Computed values

With r2SCAN, we obtain for ZnNiY$_{2}$ [No. 38] an atomic volume of 21.8 Å³/atom.
Calculations on intermetallic Ni6Ga4AlIn [No. 139] with PBEsol yield an atomic volume of 12.4 Å³/atom.
With MS-PBEl, we obtain for AgPt$_{2}$Sc [No. 123] an atomic volume of 16.7 Å³/atom.
Calculations on NaGeCl$_{3}$ [No. 161] (+1.5% biaxial strain in the (0001) plane) with vdW-DF2 yield an atomic volume of 28.3 Å³/atom.